binary-encounter-Bethe (BEB) theory on Hartree-Fock orbitals with an ωB97M-V threshold gives gaseous FeI2(CO)2 (name: dicarbonyldiiodoiron) (remark: not checked against measurements; its ionization threshold is unsure; Hartree-Fock's electronic state may differ from DFT's; a ground state's spin is unsure) an electron-impact ionization rate coefficient (Maxwellian electrons, kT = 2 eV) of 9.3e-16 m³/s, an electron-impact ionization rate coefficient (Maxwellian electrons, kT = 3 eV) of 6.4e-15 m³/s, an electron-impact ionization rate coefficient (Maxwellian electrons, kT = 5 eV) of 3.4e-14 m³/s and an electron-impact ionization rate coefficient (Maxwellian electrons, kT = 10 eV) of 1.5e-13 m³/s.
binary-encounter-Bethe (BEB) theory on Hartree-Fock orbitals with an ωB97M-V threshold gives gaseous AlCl(NH2)2 (name: diamidochloroaluminium) (remark: not checked against measurements) an electron-impact ionization rate coefficient (Maxwellian electrons, kT = 2 eV) of 2.4e-16 m³/s, an electron-impact ionization rate coefficient (Maxwellian electrons, kT = 3 eV) of 2.1e-15 m³/s, an electron-impact ionization rate coefficient (Maxwellian electrons, kT = 5 eV) of 1.4e-14 m³/s and an electron-impact ionization rate coefficient (Maxwellian electrons, kT = 10 eV) of 7.5e-14 m³/s.
binary-encounter-Bethe (BEB) theory on Hartree-Fock orbitals with an ωB97M-V threshold gives gaseous MoOF4 (name: tetrafluorooxomolybdenum) (remark: not checked against measurements; Hartree-Fock's electronic state may differ from DFT's) an electron-impact ionization rate coefficient (Maxwellian electrons, kT = 2 eV) of 1.2e-17 m³/s, an electron-impact ionization rate coefficient (Maxwellian electrons, kT = 3 eV) of 2.3e-16 m³/s, an electron-impact ionization rate coefficient (Maxwellian electrons, kT = 5 eV) of 3.1e-15 m³/s and an electron-impact ionization rate coefficient (Maxwellian electrons, kT = 10 eV) of 2.8e-14 m³/s.
binary-encounter-Bethe (BEB) theory on Hartree-Fock orbitals with an ωB97M-V threshold gives gaseous Si(CH2Ph)(OMe)3 (name: (benzyl)trimethoxysilane) (remark: not checked against measurements) an electron-impact ionization rate coefficient (Maxwellian electrons, kT = 2 eV) of 7.3e-16 m³/s, an electron-impact ionization rate coefficient (Maxwellian electrons, kT = 3 eV) of 5.3e-15 m³/s, an electron-impact ionization rate coefficient (Maxwellian electrons, kT = 5 eV) of 3.4e-14 m³/s and an electron-impact ionization rate coefficient (Maxwellian electrons, kT = 10 eV) of 1.9e-13 m³/s.
binary-encounter-Bethe (BEB) theory on Hartree-Fock orbitals with an ωB97M-V threshold predicts that gaseous GeMeCl2 (name: dichloro(methyl)germanium) (remark: not checked against measurements) has an electron-impact ionization rate coefficient (Maxwellian electrons, kT = 2 eV) of 3e-16 m³/s, an electron-impact ionization rate coefficient (Maxwellian electrons, kT = 3 eV) of 2.4e-15 m³/s, an electron-impact ionization rate coefficient (Maxwellian electrons, kT = 5 eV) of 1.6e-14 m³/s and an electron-impact ionization rate coefficient (Maxwellian electrons, kT = 10 eV) of 8.6e-14 m³/s.
binary-encounter-Bethe (BEB) theory on Hartree-Fock orbitals with an ωB97M-V threshold gives gaseous IrF(CO)2 (name: dicarbonylfluoroiridium) (remark: not checked against measurements; Hartree-Fock's electronic state may differ from DFT's) an electron-impact ionization rate coefficient (Maxwellian electrons, kT = 2 eV) of 1.7e-16 m³/s, an electron-impact ionization rate coefficient (Maxwellian electrons, kT = 3 eV) of 1.5e-15 m³/s, an electron-impact ionization rate coefficient (Maxwellian electrons, kT = 5 eV) of 1e-14 m³/s and an electron-impact ionization rate coefficient (Maxwellian electrons, kT = 10 eV) of 6e-14 m³/s.
binary-encounter-Bethe (BEB) theory on Hartree-Fock orbitals with an ωB97M-V threshold gives gaseous Nb(SH)3 (name: tris(sulfanyl)niobium) (remark: not checked against measurements; Hartree-Fock's electronic state may differ from DFT's) an electron-impact ionization rate coefficient (Maxwellian electrons, kT = 2 eV) of 7.2e-16 m³/s, an electron-impact ionization rate coefficient (Maxwellian electrons, kT = 3 eV) of 5.1e-15 m³/s, an electron-impact ionization rate coefficient (Maxwellian electrons, kT = 5 eV) of 3e-14 m³/s and an electron-impact ionization rate coefficient (Maxwellian electrons, kT = 10 eV) of 1.4e-13 m³/s.
binary-encounter-Bethe (BEB) theory on Hartree-Fock orbitals with an ωB97M-V threshold gives gaseous Ru(OAc) (name: (acetato)ruthenium) (remark: not checked against measurements; Hartree-Fock's electronic state may differ from DFT's) an electron-impact ionization rate coefficient (Maxwellian electrons, kT = 2 eV) of 4.8e-16 m³/s, an electron-impact ionization rate coefficient (Maxwellian electrons, kT = 3 eV) of 3.2e-15 m³/s, an electron-impact ionization rate coefficient (Maxwellian electrons, kT = 5 eV) of 1.9e-14 m³/s and an electron-impact ionization rate coefficient (Maxwellian electrons, kT = 10 eV) of 9.1e-14 m³/s.
binary-encounter-Bethe (BEB) theory on Hartree-Fock orbitals with an ωB97M-V threshold gives gaseous MeN=CH2 (name: N-methylmethanimine) (remark: not checked against measurements) an electron-impact ionization rate coefficient (Maxwellian electrons, kT = 2 eV) of 1.5e-16 m³/s, an electron-impact ionization rate coefficient (Maxwellian electrons, kT = 3 eV) of 1.3e-15 m³/s, an electron-impact ionization rate coefficient (Maxwellian electrons, kT = 5 eV) of 8.5e-15 m³/s and an electron-impact ionization rate coefficient (Maxwellian electrons, kT = 10 eV) of 4.6e-14 m³/s.
binary-encounter-Bethe (BEB) theory on Hartree-Fock orbitals with an ωB97M-V threshold gives gaseous TaCl5(PMe3) (name: pentachloro(trimethylphosphine)tantalum) (remark: not checked against measurements; Hartree-Fock's electronic state may differ from DFT's) an electron-impact ionization rate coefficient (Maxwellian electrons, kT = 2 eV) of 4.7e-16 m³/s, an electron-impact ionization rate coefficient (Maxwellian electrons, kT = 3 eV) of 4.7e-15 m³/s, an electron-impact ionization rate coefficient (Maxwellian electrons, kT = 5 eV) of 3.5e-14 m³/s and an electron-impact ionization rate coefficient (Maxwellian electrons, kT = 10 eV) of 2e-13 m³/s.
binary-encounter-Bethe (BEB) theory on Hartree-Fock orbitals with an ωB97M-V threshold predicts that gaseous TeHI (name: hydridoiodotellurium) (remark: not checked against measurements) has an electron-impact ionization rate coefficient (Maxwellian electrons, kT = 2 eV) of 7.8e-16 m³/s, an electron-impact ionization rate coefficient (Maxwellian electrons, kT = 3 eV) of 5e-15 m³/s, an electron-impact ionization rate coefficient (Maxwellian electrons, kT = 5 eV) of 2.6e-14 m³/s and an electron-impact ionization rate coefficient (Maxwellian electrons, kT = 10 eV) of 1e-13 m³/s.
binary-encounter-Bethe (BEB) theory on Hartree-Fock orbitals with an ωB97M-V threshold predicts that gaseous SiMe3(nPr) (name: trimethyl(propyl)silane) (remark: not checked against measurements) has an electron-impact ionization rate coefficient (Maxwellian electrons, kT = 2 eV) of 3.2e-16 m³/s, an electron-impact ionization rate coefficient (Maxwellian electrons, kT = 3 eV) of 3.1e-15 m³/s, an electron-impact ionization rate coefficient (Maxwellian electrons, kT = 5 eV) of 2.3e-14 m³/s and an electron-impact ionization rate coefficient (Maxwellian electrons, kT = 10 eV) of 1.3e-13 m³/s.
binary-encounter-Bethe (BEB) theory on Hartree-Fock orbitals with an ωB97M-V threshold predicts that gaseous Me2O (name: dimethyl ether) (remark: not checked against measurements) has an electron-impact ionization rate coefficient (Maxwellian electrons, kT = 2 eV) of 1.1e-16 m³/s, an electron-impact ionization rate coefficient (Maxwellian electrons, kT = 3 eV) of 9.7e-16 m³/s, an electron-impact ionization rate coefficient (Maxwellian electrons, kT = 5 eV) of 7.2e-15 m³/s and an electron-impact ionization rate coefficient (Maxwellian electrons, kT = 10 eV) of 4.3e-14 m³/s.
binary-encounter-Bethe (BEB) theory on Hartree-Fock orbitals with an ωB97M-V threshold gives gaseous TaOF2 (name: difluorooxotantalum) (remark: not checked against measurements; Hartree-Fock's electronic state may differ from DFT's) an electron-impact ionization rate coefficient (Maxwellian electrons, kT = 2 eV) of 1e-16 m³/s, an electron-impact ionization rate coefficient (Maxwellian electrons, kT = 3 eV) of 8.4e-16 m³/s, an electron-impact ionization rate coefficient (Maxwellian electrons, kT = 5 eV) of 6e-15 m³/s and an electron-impact ionization rate coefficient (Maxwellian electrons, kT = 10 eV) of 3.6e-14 m³/s.
binary-encounter-Bethe (BEB) theory on Hartree-Fock orbitals with an ωB97M-V threshold predicts that gaseous MoCp(CO) (name: carbonyl(cyclopentadienyl)molybdenum) (remark: not checked against measurements; Hartree-Fock's electronic state may differ from DFT's; a ground state's spin is unsure) has an electron-impact ionization rate coefficient (Maxwellian electrons, kT = 2 eV) of 1.6e-15 m³/s, an electron-impact ionization rate coefficient (Maxwellian electrons, kT = 3 eV) of 8e-15 m³/s, an electron-impact ionization rate coefficient (Maxwellian electrons, kT = 5 eV) of 3.6e-14 m³/s and an electron-impact ionization rate coefficient (Maxwellian electrons, kT = 10 eV) of 1.5e-13 m³/s.
binary-encounter-Bethe (BEB) theory on Hartree-Fock orbitals with an ωB97M-V threshold predicts that gaseous MoO2Cl2(AsH3) (name: (arsine)dichlorodioxomolybdenum) (remark: not checked against measurements; Hartree-Fock's electronic state may differ from DFT's) has an electron-impact ionization rate coefficient (Maxwellian electrons, kT = 2 eV) of 2.1e-16 m³/s, an electron-impact ionization rate coefficient (Maxwellian electrons, kT = 3 eV) of 2.2e-15 m³/s, an electron-impact ionization rate coefficient (Maxwellian electrons, kT = 5 eV) of 1.7e-14 m³/s and an electron-impact ionization rate coefficient (Maxwellian electrons, kT = 10 eV) of 1e-13 m³/s.
binary-encounter-Bethe (BEB) theory on Hartree-Fock orbitals with an ωB97M-V threshold predicts that gaseous MnBr(CO)4 (name: bromotetracarbonylmanganese) (remark: not checked against measurements; its ionization threshold is unsure; Hartree-Fock's electronic state may differ from DFT's) has an electron-impact ionization rate coefficient (Maxwellian electrons, kT = 2 eV) of 4.2e-16 m³/s, an electron-impact ionization rate coefficient (Maxwellian electrons, kT = 3 eV) of 3e-15 m³/s, an electron-impact ionization rate coefficient (Maxwellian electrons, kT = 5 eV) of 1.8e-14 m³/s and an electron-impact ionization rate coefficient (Maxwellian electrons, kT = 10 eV) of 9.8e-14 m³/s.
binary-encounter-Bethe (BEB) theory on Hartree-Fock orbitals with an ωB97M-V threshold gives gaseous BCl3(OMe2) (name: trichloro(dimethyl ether)boron) (remark: not checked against measurements) an electron-impact ionization rate coefficient (Maxwellian electrons, kT = 2 eV) of 2.9e-16 m³/s, an electron-impact ionization rate coefficient (Maxwellian electrons, kT = 3 eV) of 2.8e-15 m³/s, an electron-impact ionization rate coefficient (Maxwellian electrons, kT = 5 eV) of 2e-14 m³/s and an electron-impact ionization rate coefficient (Maxwellian electrons, kT = 10 eV) of 1.1e-13 m³/s.
binary-encounter-Bethe (BEB) theory on Hartree-Fock orbitals with an ωB97M-V threshold gives gaseous TeOF3 (name: trifluorooxotellurium) (remark: not checked against measurements) an electron-impact ionization rate coefficient (Maxwellian electrons, kT = 2 eV) of 1.9e-17 m³/s, an electron-impact ionization rate coefficient (Maxwellian electrons, kT = 3 eV) of 3e-16 m³/s, an electron-impact ionization rate coefficient (Maxwellian electrons, kT = 5 eV) of 3.5e-15 m³/s and an electron-impact ionization rate coefficient (Maxwellian electrons, kT = 10 eV) of 2.9e-14 m³/s.
binary-encounter-Bethe (BEB) theory on Hartree-Fock orbitals with an ωB97M-V threshold predicts that gaseous BH2(NMe2) (name: (dimethylamino)borane) (remark: not checked against measurements) has an electron-impact ionization rate coefficient (Maxwellian electrons, kT = 2 eV) of 1.9e-16 m³/s, an electron-impact ionization rate coefficient (Maxwellian electrons, kT = 3 eV) of 1.6e-15 m³/s, an electron-impact ionization rate coefficient (Maxwellian electrons, kT = 5 eV) of 1.1e-14 m³/s and an electron-impact ionization rate coefficient (Maxwellian electrons, kT = 10 eV) of 6.4e-14 m³/s.
binary-encounter-Bethe (BEB) theory on Hartree-Fock orbitals with an ωB97M-V threshold predicts that gaseous RuF(OH) (name: fluoro(hydroxo)ruthenium) (remark: not checked against measurements; Hartree-Fock's electronic state may differ from DFT's) has an electron-impact ionization rate coefficient (Maxwellian electrons, kT = 2 eV) of 9.3e-17 m³/s, an electron-impact ionization rate coefficient (Maxwellian electrons, kT = 3 eV) of 8.9e-16 m³/s, an electron-impact ionization rate coefficient (Maxwellian electrons, kT = 5 eV) of 6.8e-15 m³/s and an electron-impact ionization rate coefficient (Maxwellian electrons, kT = 10 eV) of 4.1e-14 m³/s.
binary-encounter-Bethe (BEB) theory on Hartree-Fock orbitals with an ωB97M-V threshold gives gaseous AlEtCl (name: chloro(ethyl)aluminium) (remark: not checked against measurements) an electron-impact ionization rate coefficient (Maxwellian electrons, kT = 2 eV) of 6e-16 m³/s, an electron-impact ionization rate coefficient (Maxwellian electrons, kT = 3 eV) of 3.6e-15 m³/s, an electron-impact ionization rate coefficient (Maxwellian electrons, kT = 5 eV) of 2e-14 m³/s and an electron-impact ionization rate coefficient (Maxwellian electrons, kT = 10 eV) of 9.3e-14 m³/s.
binary-encounter-Bethe (BEB) theory on Hartree-Fock orbitals with an ωB97M-V threshold predicts that gaseous SnF (name: tin monofluoride) (remark: not checked against measurements) has an electron-impact ionization rate coefficient (Maxwellian electrons, kT = 2 eV) of 6.6e-16 m³/s, an electron-impact ionization rate coefficient (Maxwellian electrons, kT = 3 eV) of 3.1e-15 m³/s, an electron-impact ionization rate coefficient (Maxwellian electrons, kT = 5 eV) of 1.3e-14 m³/s and an electron-impact ionization rate coefficient (Maxwellian electrons, kT = 10 eV) of 4.7e-14 m³/s.
binary-encounter-Bethe (BEB) theory on Hartree-Fock orbitals with an ωB97M-V threshold predicts that gaseous CF2Cl2 (name: dichlorodifluoromethane) (remark: not checked against measurements) has an electron-impact ionization rate coefficient (Maxwellian electrons, kT = 2 eV) of 6.8e-17 m³/s, an electron-impact ionization rate coefficient (Maxwellian electrons, kT = 3 eV) of 8.2e-16 m³/s, an electron-impact ionization rate coefficient (Maxwellian electrons, kT = 5 eV) of 7.2e-15 m³/s and an electron-impact ionization rate coefficient (Maxwellian electrons, kT = 10 eV) of 4.7e-14 m³/s.